compound & symmetry & system & theory & remark & ionization energy [eV] \\
\hline
Cu2TeCl6 & R-3 & sheet, 1 layer & rev-vdW-DF2 & - & 6.16 \\
CaO$_4$Cl$_2$ & - & neutral Cl vacancy defect (v$_{Cl}$) in a sheet, 28-atom cell & HISS & doubtful & 5.94 \\
MgAg2SiS4 & I-42m & (100) surface, 8.2 Å film & LDA & - & 5.66 \\
half-Heusler LiGaSi & - & (110) face, 16.4 Å film & HISS & - & 4.24 \\
AlTiTaO$_6$ & P4$_2$nm, #102 & (100) face, 6.9 Å film & HSE & - & 8.96 \\
Al$_2$NP & Pmc2$_1$, #26 & (110) face, 9.0 Å film & HSE & - & 5.81 \\
Al$_2$S$_3$ & - & 2D slab & HSE & - & 7.60 \\
Pb$_2$CdSeTe$_2$ & C2/m, #12 & (110) face, 8.3 Å film & HISS & - & 5.29 \\
ZrTiSnS$_6$ & - & 2D slab & HSE & - & 7.13 \\
K2NaNbSe4 & I-42m & (100) surface, 12.0 Å film & TASK & - & 5.91 \\
ZnBr$_2$ & - & neutral Zn-on-Br antisite defect (Zn$_{Br}$) in a sheet, 36-atom cell & HSE & doubtful & 5.51 \\
ilmenite-type MgGeO$_3$ & - & (10$\bar{1}$1) face, 8.2 Å film & r²SCAN & - & 6.14 \\